| Compound | Space group | Case | Functional | Remark | Result | experiment |
|---|---|---|---|---|---|---|
| francium potassium chloride (FrKCl2) | R-3m | (11-20) facet, d_slab = 11.7 Å | DFT-HSE06 | - | ionization potential (IP) 6.37 eV | - |
| tantalum niobium molybdenum sulfide (Ta2NbMo2S10) | Cm | two-dimensional crystal, 2-layer stack | BEEF-vdW | - | work function Φ 6.20 eV | - |
| AuCu5Zn2 | Pbam | neutral Zn vacancy, 32-atom cell, from the pure elements | PET-OMat-S (machine-learned potential) | - | ΔE_f 1.25 eV | - |
| indium gallium aluminum arsenide (In4GaAlAs6) | C222 | Pb replacing In (Pb_In) (site 1 of 2), substituted fraction x = 1/8 | DFT-PBEsol | doubtful: it relaxed to a cell whose proportions differ from the given one's by over 8% | substitution energy 1.13 eV | - |
| titanium vanadium oxide (Ti3VO8) | Immm | - | DFT-PBEsol | - | density of states within about 0.4 eV of the Fermi energy 0.307 states/eV per atom; degree of spin polarisation around E_F 79.08 %; largest atomic spin magnetic moment 0.715 μB | - |
| Ni-Sn compound NiSn4 | P4/nbm | (100) facet, d_slab = 9.4 Å | DFT-HSE06 | doubtful: it includes the strain energy of another functional's geometry | E_surf 0.65 J/m2 | - |
| cubic BaSi2 | - | Al replacing Si (Al_Si), substituted fraction x = 1/32 | DFT-r2SCAN | - | a-axis length 6.750 Å; mean dopant–neighbour distance over the 3 closest atoms 2.512 Å; lattice volume change on a per-atom basis 0.561 % | - |
| CoTeBr | Pmmn | neutral Br on the Te site (Br_Te), 24-atom simulation cell, with respect to the elemental phases | SevenNet-l3i5 (machine-learned potential) | doubtful: it includes the strain energy of another functional's geometry | ΔE_f 0.15 eV | - |
| CsHF | C2/m | Ba replacing Cs (Ba_Cs), substituted fraction x = 1/8 | DFT-PBEsol | doubtful | total spin moment per cell 0.111 μB; largest atomic spin magnetic moment 0.001 μB | - |
| TiVMo6 | P4/mmm | - | LDA (VWN) | - | density of states within about 0.4 eV of the Fermi energy 0.659 states/eV per atom | - |
| GdSI | - | P substituting for S in a sheet, 1 in 12 | DFT-PBEsol | - | a-axis length 4.190 Å; b-axis lattice constant 5.336 Å; thickness between the outermost atoms 6.710 Å; mean dopant–neighbour distance over the 4 closest atoms 2.749 Å; ΔA_atom/A_atom 0.264 % | - |
| Rh2O3(II)-type Al2O3 | - | As replacing Al (As_Al), substituted fraction x = 1/16 | r2SCAN+rVV10 | - | computed max. energy gap near E_F 4.583 eV; computed energy gap between occupied and unoccupied states 4.583 eV | undoped Al2O3 (sapphire, R-3c): band gap 9.0 eV (300 K) |
| Ag2In2S3Te | C2 | As substituting for Te, 12.5% As | BEEF-vdW | - | total spin moment per cell 1 μB; largest atomic spin magnetic moment 0.235 μB | - |
| D024 TiPt3 | - | - | vdW-DF3-opt1 | - | density of states within about 0.4 eV of the Fermi energy 0.567 states/eV per atom | - |
| Heusler NbRu2Al | - | - | SG4 | - | density of states within about 0.4 eV of the Fermi energy 0.124 states/eV per atom | - |
| Y4GeBiTe2 | P2/m | - | DFT-r2SCAN | - | Θ_D (elastic) 268.3 K | - |